Calculated properties

crystal; symmetry; system; functional; remark; effective mass of electrons [m_e]; lab value
monoclinic Bi3SbSeTe5; Cm; -; DFT (PBE); -; 0.12; -
monoclinic ordered MoS0.25Se1.75; Pm; +2.4% strain along the [100] axis, no transverse cell relaxation; PBE+D3(BJ); doubtful; 0.62; -
orthorhombic TiSnSi2O8; Immm; -; PBE+U; doubtful; 1.77; -
magnesium monoxide (MgO); -; uniaxially strained by -3% along [111]; DFT-LDA; -; 0.37; -
ZrSi2O6; C222; +2.4% biaxial strain in the (001) plane; DFT (PBE); -; 0.68; -
beta-zinc pyrovanadate; C2/m; uniaxially strained by -2.4% along [100]; rSCAN; -; 1.47; -
B3P2As; Imm2; -; r2SCAN meta-GGA; doubtful; 0.30; -
WO3; P4/nmm; -2% biaxial strain in the (001) plane; DFT-LDA; doubtful; 0.24; unstrained WO3 (P21/c): electron mass 0.9 m_e (298 K, approximate value)
cubic titanium(IV) oxide (TiO2); Fm-3m; using the ZrO2 cell parameters; DFT (PBE); -; 0.97; unstrained TiO2 (anatase, I41/amd): electron mass 1 m_e (single crystal)
trigonal YScGa2O6; P-3m1; biaxial ε∥ = -1.5%, (10-10) plane; DFT (PBEsol); -; 0.36; -
rhombohedral cadmium metastannate (CdSnO3); R32; uniaxially strained by +2.25% along [1-100]; DFT (PBE); -; 0.15; -
GaAlN2; P3m1; -2% uniaxial strain along [1-100]; DFT (PBE); -; 0.24; -
monoclinic ordered MoSe0.25S1.75; Cm; biaxial ε∥ = +2.25%, (001) plane; r2SCAN meta-GGA; doubtful; 0.66; -
Li3InAs2Mo2O14; P-1; -; DFT (PBE); -; 3.18; -
monoclinic ordered Al1.5Ga0.5O3; Cm; biaxial ε∥ = -3%, (010) plane; r2SCAN meta-GGA; -; 0.38; -
tetragonal ordered Sc0.6In0.4N; I4/mmm; uniaxially strained by +2.25% along [001]; r2SCAN meta-GGA; -; 0.34; -
trigonal YLuO3; P-3m1; using the LaLuO3 cell parameters; DFT (PBE); -; 0.40; -
monoclinic GaAl2N3; Cm; -3.6% strain along the [100] axis, no transverse cell relaxation; DFT (PBE); -; 0.28; -
tetragonal CsKNb2O6; P4/mmm; -; DFT (PBE); -; 0.39; -
orthorhombic barium nitridoborate (Ba3B2N4); P212121; -; r2SCAN+D3(BJ); -; 1.43; -
orthorhombic Zn4Te2SSe; Amm2; under 6 GPa; TASK; -; 0.25; -
triclinic ScGa2Al2N5; P-1; -; DFT (PBEsol); -; 0.50; -
orthorhombic ordered Hf0.25Ti0.75O2; Immm; +1.5% strain along the [010] axis, no transverse cell relaxation; DFT (PBE); doubtful; 1.08; -
BiSbSeTe2; -; sheet; DFT (PBE); -; 0.10; -